First-principles data

layered hexagonal (held flat) GaN with La on 8.33% of the cation sites, stress-free, one quasi-random Ga44La4N48 cell
functional: DFT-LDA
remark: not checked against measurements
total energy relative to the wurtzite structure: 424.6 meV per formula unit

zirconium disilicide (ZrSi2) (space group Cmcm), r²SCAN geometry, c < a < b setting
functional: DFT (PBEsol)
Fermi velocity averaged over the Fermi surface: 6.40 ×10⁵ m/s

gas-phase reaction PbH2 → Pb + H2
functional: CCSD(T)//PBE0-D3(BJ)
remark: not checked against measurements; spin-orbit coupling is treated only roughly
enthalpy change of the reaction at 298 K: -46.4 kJ mol⁻¹

reaction Co(EtCp)* + H* → Co* + EtCpH* on Co(0001), EtCpH: 1-ethylcyclopentadiene
functional: RPBE//rev-vdW-DF2
remark: this method puts whole depositions too far uphill
reaction energy with each species adsorbed separately: 1.36 eV

rhodium (Rh) (space group Fm-3m), substitutional Pt on the Rh site at the 1/2⟨110⟩ 60° dislocation, b = 1/2⟨110⟩, line direction ⟨110⟩, slip plane (111), defect spacing of 8.0 Å along the line
functional: DFT (PBEsol)
bulk value of the shortest Pt bond length: 2.69 Å
net charge on the platinum atom from Löwdin population analysis, in the bulk: 0.30 e

Mo (space group Im-3m), interstitial H, in the lowest form on its migration path
functional: RPBE
remark: the same calculation in PBEsol missed its lab check
lowest principal elastic dipole moment (positive sign: defect expands the lattice): 4.5 eV
second-largest principal component of the elastic dipole tensor (positive if the defect expands the lattice): 4.9 eV
largest principal value of the elastic dipole tensor (positive for lattice expansion): 4.9 eV

gas-phase dissociative ionization e⁻ + AlMe2(OH) → AlMe(OH) + CH3⁺ + 2 e⁻
functional: CCSD(T)//ωB97X-D3(BJ)
remark: not checked against measurements
0 K thermochemical limit for the reaction: 13.34 eV

β-Si3N4(0001) with 6.0 NH2 and 6.0 NH per nm², gain peak (mostly the N-H stretch of hydrogen-bonded NH2 bonded to Si) in the infrared difference spectrum (after less before, reacting groups only, field normal to the surface, 20 cm-1 line width) of the step N-H* + Hf(NEtMe)4 → N-Hf(NEtMe)3* + HNEtMe, 1.5 nm² cell
functional: r2SCAN+rVV10
remark: not checked against measurements; the product may have lower forms
IR intensity gained per cell (single-line equivalent at equal height): 69 km/mol

gas-phase dissociative electron attachment e⁻ + SiH2(SMe2) → SiH(SMe2)⁻ + H
functional: CCSD(T)//ωB97X-D3(BJ)
remark: not checked against measurements
0 K thermochemical limit for the reaction: 2.69 eV

non-crystalline In–Ga–Zn oxide with [In]:[Ga]:[Zn] = 1:3:6, Zn atom (bonded to 4 O; 3.79 Å from the defect) at interstitial H (charge -1; as a hydroxyl; nearest metals Zn at 2.3 Å, Zn at 2.4 Å, Ga at 2.4 Å, Zn at 2.7 Å and Zn at 2.9 Å)
functional: HSE06 on r2SCAN geometries
remark: such values missed their lab check; a learned potential made the glass; metals trap two of the electrons, and in HSE06 such forms are almost never as stable as charge +1
⁶⁷Zn quadrupolar coupling constant C_Q: 23.8 MHz

amorphous Si44N62H26 (a model of SiN:H at 20 at.% H concentration), reaction Si-H + NH3 → Si-NH2 + H2 of one molecule with one Si-H bond, at one 1.46 Å bond picked as typical, with the attacked Si bonded to 1 H and 3 N, and the leaving H to 1 Si, in the product
functional: r2SCAN+rVV10
remark: the glass is a bond-switching model
separation between the Si under attack and the incoming molecule's N: 1.67 Å

gas-phase dissociative attachment (e + Si(O)H(OH) → OH⁻ + Si(O)H)
functional: PBE0-D3(BJ)//ωB97X-D3(BJ)
remark: not checked against measurements
0 K thermochemical limit for the reaction: 3.65 eV

gas-phase reaction SiI3N(CH3)2 → SiI3NCH3 + CH3
functional: ωB97M(2)//PBE0-D3(BJ)
remark: not checked against measurements; a structure keeps a stray imaginary mode
molar reaction enthalpy at 298 K: 367.2 kJ mol⁻¹

a-InZnO (In:Zn = 5:1), O atom (bonded to 1 In and 3 Zn at 1.98 to 2.22 Å), quenched sample no. 2, free of defects
functional: r2SCAN meta-GGA
remark: such values missed their lab check; a learned potential made the glass
¹⁷O quadrupolar coupling constant C_Q: -3.05 MHz
electric field gradient asymmetry parameter: 0.39

Mo/Ta(100) (single adatom)
functional: DFT (PBEsol)
remark: the same calculation in r2SCAN+rVV10 missed its lab check on barriers
E_d (hopping, easiest direction): 1.402 eV

H2 adsorbed on Si-terminated TaSi2(10-12)
functional: optB88-vdW//rev-vdW-DF2
remark: the same calculation in rev-vdW-DF2 missed its lab check on binding energies
free energy of adsorption with harmonic vibrational contributions at 200 °C and 10 Pa: 0.60 eV
free energy of adsorption with harmonic vibrational contributions at 300 °C and 10 Pa: 0.72 eV
free energy of adsorption with harmonic vibrational contributions at 400 °C and 10 Pa: 0.85 eV